{"compound": "monoclinic gallium sesquioxide", "system": "pair made of a missing gallium atom and a tin dopant on a gallium site, charge 0, spin 1, on the Ga site with 4 O at a mean 1.84 Å and the Ga site with 4 O at a mean 1.84 Å, about C2h symmetry, nucleus: Sn with 6 O at 2.03 to 2.06 Å, part of the defect, 3.68 Å from the atom with the most spin", "method": "HSE06", "N↑ − N↓ in the atom's Voronoi cell [electrons]": -0.001}
{"compound": "Ge (germanium)", "system": "iron interstitial, at the measured lattice, charge +1, spin 3/2, about C3v symmetry, nucleus: Ge with 4 Ge at 2.43 to 2.49 Å and 1 Fe at 2.57 Å, 2.57 Å from the atom with the most spin", "method": "DD-PBE0 on HSE06 geometries", "N↑ − N↓ in the atom's Voronoi cell [electrons]": 0.007}
{"compound": "Si2N2O", "space_group": "Cmc21", "system": "C on N's site next to P on Si's site, charge -1, spin 1/2, about C1 symmetry, nucleus: Si with 1 O at 1.63 Å and 3 N at 1.71 to 1.74 Å, 3.0 Å from the atom with the most spin", "method": "PBEsol on HSE06 geometries", "remark": "this charge is never the stable one", "N↑ − N↓ in the atom's Voronoi cell [electrons]": 0.014}
{"compound": "hexagonal lanthanum sesquioxide", "space_group": "P-3m1, trigonal", "system": "tin dopant on a lanthanum site, charge -2, spin 1/2, about C1 symmetry, nucleus: La with 7 O at 2.34 to 3.05 Å, 3.67 Å from the atom with the most spin", "method": "HSE06", "remark": "this charge is never the stable one", "N↑ − N↓ in the atom's Voronoi cell [electrons]": 0.047, "local s-channel spin population (PAW-sphere projection) [electrons]": 0.001, "Np↑ − Np↓ in the atom's PAW sphere [electrons]": 0.002, "atomic d spin population ρd (PAW sphere) [electrons]": 0.012, "f-electron spin density integrated over the atomic PAW sphere [electrons]": 0.005}
{"compound": "monoclinic hafnium(IV) oxide", "space_group": "P2_1/c, monoclinic", "system": "pair made of an yttrium dopant on a hafnium site and a tantalum dopant on a hafnium site, charge +1, spin 1/2, about C1 symmetry, nucleus: Y with 7 O at 2.16 to 2.37 Å, part of the defect, 2.37 Å from the atom with the most spin", "method": "DD-PBE0 on HSE06 geometries", "N↑ − N↓ in the atom's Voronoi cell [electrons]": -0.004}
{"compound": "bixbyite diindium trioxide", "space_group": "Ia-3, cubic", "system": "pair made of a fluorine dopant on an oxygen site and a carbon dopant on an oxygen site, charge 0, spin 1/2, about C1 symmetry, nucleus: In with 4 O at 2.11 to 2.23 Å and 1 C at 2.17 Å, 2.17 Å from the atom with the most spin", "method": "HSE06", "remark": "this charge is never the stable one", "N↑ − N↓ in the atom's Voronoi cell [electrons]": 0.018, "local s-channel spin population (PAW-sphere projection) [electrons]": 0.003, "Np↑ − Np↓ in the atom's PAW sphere [electrons]": 0.012, "atomic d spin population ρd (PAW sphere) [electrons]": 0.006}
{"compound": "monoclinic ZrO2", "space_group": "P21/c", "system": "Nb on Zr's site next to Sr on Zr's site, charge -2, spin 1/2, about C1 symmetry, nucleus: Zr with 7 O at 2.06 to 2.27 Å, 3.41 Å from the atom with the most spin", "method": "PBEsol on HSE06 geometries", "N↑ − N↓ in the atom's Voronoi cell [electrons]": 0.014}
{"compound": "GaP (gallium monophosphide)", "system": "titanium dopant on a gallium site, charge 0, spin 1/2, about D2 symmetry, nucleus: Ti with 4 P at 2.42 to 2.43 Å, part of the defect and with the most spin", "method": "DD-PBE0 on HSE06 geometries", "N↑ − N↓ in the atom's Voronoi cell [electrons]": 0.889}
{"compound": "3C-carborundum", "system": "silicon self-interstitial, 3C polytype, charge +2, spin 1, about C3v symmetry, nucleus: C with 5 Si at 1.83 to 2.01 Å, 1.83 Å from the atom with the most spin, mean of 3 alike", "method": "r²SCAN on HSE06 geometries", "remark": "the ground state is unsure; the cell is far too small for this state", "N↑ − N↓ in the atom's Voronoi cell [electrons]": 0.017}
{"compound": "HfZrO4 (hafnium zirconate)", "space_group": "Pc, monoclinic", "system": "pair made of a nitrogen dopant on an oxygen site and an aluminum dopant on a zirconium site, polar orthorhombic phase, Hf and Zr in alternate (001) planes, charge +3, spin 1/2, on the O site with 1 Hf and 2 Zr at a mean 2.11 Å, about C1 symmetry, nucleus: Hf with 7 O at 2.10 to 2.25 Å, 3.17 Å from the atom with the most spin", "method": "DD-PBE0 on HSE06 geometries", "N↑ − N↓ in the atom's Voronoi cell [electrons]": 0.005}
{"compound": "zinc-blende SiGe", "space_group": "F-43m, cubic", "system": "nickel dopant on a silicon site, an ordered alloy, charge -1, spin 1/2, about Cs symmetry, nucleus: Si with 4 Ge at 2.40 to 2.43 Å, 3.96 Å from the atom with the most spin, mean of 2 alike", "method": "HSE06", "remark": "not the lowest state that a search found; not HSE06's ground state", "N↑ − N↓ in the atom's Voronoi cell [electrons]": -0.009, "local s-channel spin population (PAW-sphere projection) [electrons]": -0.001, "Np↑ − Np↓ in the atom's PAW sphere [electrons]": -0.006}
{"compound": "Si (elemental silicon)", "system": "pair made of substitutional tin and substitutional sulfur, charge +1, spin 1/2, about C3v symmetry, nucleus: Si with 4 Si at 2.36 Å, 5.86 Å from the atom with the most spin, mean of 6 alike", "method": "r²SCAN on HSE06 geometries", "remark": "probably depends on the cell's size", "N↑ − N↓ in the atom's Voronoi cell [electrons]": 0.007}
{"compound": "InP (indium monophosphide)", "system": "gallium dopant on a phosphorus site, charge 0, spin 1, about C3v symmetry, nucleus: In with 4 P at 2.56 Å, 6.46 Å from the atom with the most spin, mean of 6 alike", "method": "HSE06", "remark": "the ground state is unsure", "N↑ − N↓ in the atom's Voronoi cell [electrons]": 0.013, "local s-channel spin population (PAW-sphere projection) [electrons]": 0.002, "Np↑ − Np↓ in the atom's PAW sphere [electrons]": 0.011, "atomic d spin population ρd (PAW sphere) [electrons]": 0.004}
{"compound": "GaN (gallium mononitride)", "system": "pair made of a cadmium dopant on a gallium site and a calcium dopant on a gallium site, charge -1, spin 1/2, about Cs symmetry, nucleus: Cd with 4 N at 2.15 to 2.18 Å, part of the defect, 2.18 Å from the atom with the most spin", "method": "DD-PBE0 on HSE06 geometries", "N↑ − N↓ in the atom's Voronoi cell [electrons]": 0.019}
{"compound": "β-Si3N4", "space_group": "P63/m", "system": "Si on N's site next to Ti on Si's site, charge 0, spin 1/2, on the N site with 3 Si at a mean 1.73 Å, about Cs symmetry, nucleus: Si with 3 N at 1.78 to 1.79 Å, 2.5 Å from the atom with the most spin", "method": "HSE06", "N↑ − N↓ in the atom's Voronoi cell [electrons]": -0.020, "local s-channel spin population (PAW-sphere projection) [electrons]": -0.008, "Np↑ − Np↓ in the atom's PAW sphere [electrons]": -0.008}
{"compound": "α-quartz silicon(IV) oxide", "system": "pair made of the hydrogen interstitial and a sulfur dopant on an oxygen site, charge 0, spin 1/2, about C1 symmetry, nucleus: S with 2 Si at 2.08 to 2.09 Å and 1 H at 2.21 Å, part of the defect, 2.21 Å from the atom with the most spin", "method": "r²SCAN on HSE06 geometries", "remark": "this charge is never the stable one", "N↑ − N↓ in the atom's Voronoi cell [electrons]": 0.162}
{"compound": "cubic yttrium sesquioxide", "space_group": "Ia-3, cubic", "system": "hafnium dopant on an yttrium site, charge 0, spin 1/2, on the Y site with 6 O at a mean 2.28 Å, about C1 symmetry, nucleus: Y with 6 O at 2.24 to 2.38 Å, 3.81 Å from the atom with the most spin", "method": "DD-PBE0 on HSE06 geometries", "N↑ − N↓ in the atom's Voronoi cell [electrons]": 0.131}
{"compound": "rutile tin(IV) oxide", "space_group": "P4_2/mnm, tetragonal", "system": "chromium dopant on a tin site, charge 0, spin 1, about D2h symmetry, nucleus: Sn with 6 O at 2.05 to 2.08 Å, 3.16 Å from the atom with the most spin, mean of 2 alike", "method": "PBEsol on HSE06 geometries", "N↑ − N↓ in the atom's Voronoi cell [electrons]": 0.012}
{"compound": "rutile germanium(IV) oxide", "space_group": "P4_2/mnm, tetragonal", "system": "technetium dopant on a germanium site, charge +2, spin 1/2, about D2h symmetry, nucleus: Ge with 6 O at 1.85 to 1.99 Å, 3.5 Å from the atom with the most spin, mean of 4 alike", "method": "DD-PBE0 on HSE06 geometries", "N↑ − N↓ in the atom's Voronoi cell [electrons]": 0.004}
{"compound": "AlN (aluminium nitride)", "system": "pair made of a zirconium dopant on an aluminum site and a silicon dopant on an aluminum site, charge 0, spin 1, about C1 symmetry, nucleus: Al with 4 N at 1.84 to 1.91 Å, 3.19 Å from the atom with the most spin", "method": "r²SCAN on HSE06 geometries", "N↑ − N↓ in the atom's Voronoi cell [electrons]": 0.009}
{"compound": "GaAs (gallium monoarsenide)", "system": "pair made of a missing gallium atom and a tellurium dopant on an arsenic site, charge 0, spin 1, about C3v symmetry, nucleus: Ga with 4 As at 2.45 to 2.46 Å, 4.85 Å from the atom with the most spin, mean of 3 alike", "method": "HSE06", "remark": "the ground state is unsure; probably depends on the cell's size", "N↑ − N↓ in the atom's Voronoi cell [electrons]": -0.001, "local s-channel spin population (PAW-sphere projection) [electrons]": -0.001, "Np↑ − Np↓ in the atom's PAW sphere [electrons]": -0.002, "atomic d spin population ρd (PAW sphere) [electrons]": 0.002}
{"compound": "HfSiO4", "space_group": "I41/amd", "system": "Si on Hf's site next to interstitial H, charge +2, spin 1/2, about C1 symmetry, nucleus: Hf with 8 O at 2.05 to 2.56 Å, 2.15 Å from the atom with the most spin", "method": "r²SCAN on HSE06 geometries", "N↑ − N↓ in the atom's Voronoi cell [electrons]": -0.011}
{"compound": "diamond (carbon)", "system": "substitutional silver, charge -1, spin 1, about C3v symmetry, nucleus: Ag with 12 C at 1.89 to 2.57 Å, part of the defect and with the most spin", "method": "r²SCAN on HSE06 geometries", "N↑ − N↓ in the atom's Voronoi cell [electrons]": 0.389}